Calculated properties

Task: estimate the hybrid DFT (HSE06) result for Sr4Al6O12Te (space group I-43m) (remark: doubtful).
Answer: hole mass (harmonic mean over directions) 4.242 m_e

Q: What does DFT (PBEsol) give for In2Al5As4P3 (space group R3m)?
A: The volume is 23.2 Å³/atom.

Task: estimate the r2SCAN+rVV10 result for AsTe (space group Cmcm).
Answer: density 6.340 g/cm³, mean distance to the nearest neighbour 2.712 Å, lattice constant a 3.004 Å, lattice constant b 11.88 Å, lattice constant c 5.949 Å and mean distance from the As site to its 3 nearest neighbours 2.887 Å

Task: estimate the BEEF-vdW result for Ba2LaTaO6 (space group R-3).
Answer: volume 16.6 Å³/atom